Computed values

LaNi2Al3 (P6/mmm), elements: metals
functional: r²SCAN
energy of the cheapest swap of two unlike atoms: 0.80 eV

Nd2SnTe (I41/amd)
functional: r²SCAN
energy of the cheapest swap of two unlike atoms: 0.28 eV

CuGePSe (R3m)
functional: r²SCAN
energy of the cheapest swap of two unlike atoms: 0.55 eV

CdIn4As4Se (R3m)
functional: r2SCAN+rVV10
energy of the cheapest swap of two unlike atoms: 0.24 eV

Cu3As (Pm-3m)
functional: r²SCAN
energy of the cheapest swap of two unlike atoms: 1.08 eV

MnPt4Zn3 (P4/mmm), elements: metals
functional: r²SCAN
energy of the cheapest swap of two unlike atoms: -0.03 eV

SmGaTe2 (R-3m), elements: metals
functional: r²SCAN
energy of the cheapest swap of two unlike atoms: 0.60 eV

K2CuSb (Cmcm)
functional: r²SCAN
energy of the cheapest swap of two unlike atoms: 1.72 eV

Mg3ZnTe4 (P-43m)
functional: r²SCAN
energy of the cheapest swap of two unlike atoms: -0.05 eV

ZrFeSi2 (Cmce)
functional: r²SCAN
energy of the cheapest swap of two unlike atoms: 1.92 eV

LaMoN3 (C2/c)
functional: r²SCAN
energy of the cheapest swap of two unlike atoms: 3.93 eV

AuGeAs (C2)
functional: r²SCAN
energy of the cheapest swap of two unlike atoms: -0.02 eV

Sc2Ti2O7 (C2/m)
functional: HSE
energy of the cheapest swap of two unlike atoms: 1.40 eV

Mg2Al2Po5 (C2), elements: metals
functional: r²SCAN
energy of the cheapest swap of two unlike atoms: 0.19 eV

Zn2Sn2SbP3 (C2)
functional: r²SCAN
energy of the cheapest swap of two unlike atoms: 0.68 eV

Tb2SnTe (I41/amd)
functional: r²SCAN
energy of the cheapest swap of two unlike atoms: 0.29 eV